Calculated properties

Compound  Symmetry  System  Theory  Bulk modulus B0 [GPa]  experimental value
AlCo2Ta  P4/mmm, tetragonal  -  r²SCAN  219  -
TiZrN  Pmn21, orthorhombic  -  PET-OMat-S (machine-learned potential)  178  -
YNaS2  R-3m, rhombohedral  P = 0.5 GPa  PET-OMAD-S (machine-learned potential)  53  -
cubic Na2S  -  ε_biax = +2% in the (001) plane  PBEsol  26  unstrained Na2S (antifluorite, Fm-3m): bulk modulus = 49.4 GPa (isothermal, literature value used as model input)